an O dangling bond (backed by one Si) with added CH3 near the interface of SiO2 on Si(001) (model 2) (3.8 Å deep in a-SiO2, measured from interface 2) was studied in HSE06 (remark: one site in one model), where its M_tot (spin) for charge state 0 equals 0.00 μB. dissociation of adsorbed AlCl3 into AlCl2* and Cl* on Al-terminated Al3Ta(110) bearing 3.6 N(CH3)2 per nm² (periodic surface cell of 1.4 square nanometres) was studied in optB88-vdW//rev-vdW-DF2 (remark: the same calculation in rev-vdW-DF2 missed its lab check on clean surfaces' barriers; no saddle, and the path may rise further), where its activation energy along the proposed path, from the adsorbed reactant equals 0.91 eV and its apparent barrier along the proposed path, referenced to the gas-phase reactant equals -0.90 eV.